Computed values

We ran HSE06 on Tl3AsSeS2 [Cm, no. 8] (remark: doubtful: it includes the strain energy of another functional's geometry) and found that its Tl3AsS3–Tl3AsSe3 mixing energy (R3m endmembers as reference) is -0.628 meV/atom. When the (110) surface of FeB [I41/amd] (6.2 Å film) is calculated with r2SCAN, the magnetic moment is 0.93 μB/atom. We ran PBEsol on the (11-20) surface of InBPAs [P3m1] (7.4 Å film) and found that its computed energy band gap is 0.71 eV. We ran r2SCAN on the (010) surface of Sn2Sb2Se5 [Cm] (8.9 Å film) (remark: doubtful: it includes the strain energy of another functional's geometry) and found that its surface energy σ is 0.21 J/m². When the (010) surface of Ba3P4 [Fdd2, no. 43] (t_film = 18.3 Å) is calculated with HSE06@PBE, the electron affinity χ is 2.13 eV. When BiSb3Se2Te4 [Pm, no. 6] is calculated with TASK, the directionally averaged hole effective mass (harmonic mean) is 0.580 mₑ. We ran HSE06@PBE on a sheet of AlCl3 [C2/m] (3 layers) and found that its computed energy band gap is 6.72 eV. We ran PBE on a neutral Ir interstitial in Rb2IrF6 [P-3m1] (27-atom cell, from the pure elements) and found that its E_f is 3.04 eV. When Ni3CuAuAg3Sn4 [P2/m, no. 10] is calculated with LDA, the density of electronic states g(E) within roughly 0.4 eV on either side of the Fermi level is 0.408 states/eV per atom. We ran LDA on a selenium dopant on an iodine site in InVP2I2 [P-6m2, no. 187] (1 in every 8 substituted) and found that its density of electronic states g(E) within roughly 0.4 eV on either side of the Fermi level is 0.523 states/eV per atom. We ran PBE+D3(BJ) on W2MoS4Se2 [Cm, no. 8] and found that its conduction-band effective mass is 0.57 mₑ. When a 2D sheet of BN [Fmm2, no. 42] (thickness of 2 layers) is calculated with optB88-vdW, the ionization potential (IP) is 6.02 eV. We ran GFN1-xTB (tight binding) on a 2D sheet of ordered NbSe1.5S0.5 (remark: doubtful: the cell and its end members may not have kept one structure) and found that its alloy formation energy referenced to the corresponding NbS2 and NbSe2 sheets is -10.50 meV/atom. When Ti3Cr2N5 [C2/m] is calculated with PBEsol, the magnetic moment is 0.38 μB/atom. Experiment gives SnSe (Fm-3m) a = 6.02 Å (cF8). Experiment gives SnSe (Pnma) a density of 6.179 g/cm³. We ran PBE on rock-salt SnSe [Fm-3m] and found that its unit cell dimension a is 6.057 angstrom, its theoretical density is 5.908 g/cm³, its average nearest-neighbor distance is 3.029 angstrom and its shortest nearest-neighbor distance is 3.029 angstrom. Experimentally, Cu (Fm-3m) has a vacancy formation energy of 1.28 eV (monovacancy). When the neutral vacancy in hcp Cu (36-atom supercell at +2% equibiaxial strain parallel to (0001), pure elements as reservoirs) is calculated with PBEsol, the E_f is 1.21 eV. We ran PBEsol on an iron dopant on a cobalt site in CoNi2S4 [Fddd, no. 70] (1 in every 4 substituted) (remark: doubtful) and found that its unit cell dimension a is 9.236 angstrom, its b lattice parameter is 9.236 angstrom, its c is 9.245 angstrom, its average distance from the impurity site to the 4 nearest atoms is 2.079 angstrom and its change in average atomic volume is -0.063 %. We ran PBEsol on the (010) surface of orthorhombic MnCoSi (t_film = 7.2 Å) and found that its density of electronic states g(E) within roughly 0.2 eV on either side of the Fermi level is 0.682 states/eV per atom, its spin polarization around the Fermi energy is -33.46 % and its highest spin moment of any atom is 3.187 μ_B. When the (11-20) surface of ordered InP0.5Sb0.5 [R3m, no. 160] (t_film = 6.6 Å) is calculated with SevenNet-0 (machine-learned potential), the surface energy σ is 0.34 J/m². We ran rev-vdW-DF2 on a neutral H interstitial in Hf3C2N [Immm] (30-atom cell) and found that its density of electronic states g(E) within roughly 0.4 eV on either side of the Fermi level is 0.192 states/eV per atom. We ran PW91 on Sn4GeC3 [P-43m, no. 215] and found that its atomic volume is 19.6 Å³ per atom. We ran LDA on the (10-10) surface of WMo2 [P-3m1, no. 164] (t_film = 3.8 Å) and found that its average nearest-neighbor distance is 2.423 angstrom, its distance between the top and bottom atomic planes of the slab is 2.187 angstrom and its shortest nearest-neighbor distance is 2.309 angstrom. When ordered Sc0.8In0.2N [C2/m, no. 12] is calculated with PET-OMAD-S (machine-learned potential), the atomic volume is 11.4 Å³ per atom. When the (100) surface of BaTeS2 [P-421m] (3.6 Å film) is calculated with PBEsol, the surface energy σ is 0.48 J/m². When the (11-20) surface of Sr2OS [R-3m] (7.9 Å film) is calculated with PBE, the electron affinity χ is 1.97 eV. When the (11-20) surface of Ni2AuAlSb2 [R3m, no. 160] (t_film = 4.2 Å) is calculated with LDA (remark: doubtful: it includes the strain energy of another functional's geometry), the surface energy σ is 1.24 J/m². We ran PBE on a neutral vacant nitrogen site in HfZrCN [R3m, no. 160] (28-site supercell, all Δμ = 0 relative to the elemental phases) (remark: doubtful: it includes the strain energy of another functional's geometry) and found that its E_f is 2.98 eV. When a (110)-oriented film of ScNbGa2 (ca. 8 Å thick, outermost niobium exchanged for tantalum) is calculated with PBEsol, the density of electronic states g(E) within roughly 0.2 eV on either side of the Fermi level is 0.756 states/eV per atom. We ran PBE on a 2D sheet of Sn3S3TeSe2 and found that its average nearest-neighbor distance is 2.679 angstrom, its vertical distance between the top and bottom atoms is 3.305 angstrom, its unit cell dimension a is 6.636 angstrom, its average distance from Se to its 3 nearest neighbors is 2.717 angstrom and its average distance from Te to its 3 nearest neighbors is 2.913 angstrom. We ran WC on an indium dopant on a zinc site (next to 4 Se) in ordered Mg0.25Zn0.75S0.5Se0.5 [P3m1, no. 156] (1 in every 12 substituted) (remark: doubtful: the moment doesn't fit the electron count, so bands are partly filled on this k-mesh) and found that its total magnetic moment per cell is 0.661 μ_B and its highest spin moment of any atom is 0.197 μ_B. When a sheet of Al7GaTe2Se2S4 is calculated with PBEsol, the ionization potential (IP) is 5.41 eV. When a sheet of WSSe [P-3m1] (5 layers) is calculated with PBE+D3(BJ), the cleavage energy E_cl is 0.60 J/m².